Formula  Space group  System  Functional  Remark  Result
ditantalum nitride  P-31m  Ir dopant on a N site, the lowest of the inequivalent sites, rich limits set by the pure elements or spontaneous vacancies, ignoring other compounds  optB86b-vdW on r²SCAN geometries  not checked against measurements  dissolution energy of Ir from bulk Ir (Ta-rich) 4.14 eV; dissolution energy of Ir from bulk Ir (N-rich) 7.24 eV
zirconium interstitial in amorphous Ru50Ti50  -  relaxed from the largest voids, mean over sites  PBEsol on r²SCAN geometries  not checked against measurements; a learned potential made the glass  insertion energy relative to bulk Zr 0.12 eV; dissolution energy at the saddle point of the lowest-barrier hop, relative to bulk Zr 1.37 eV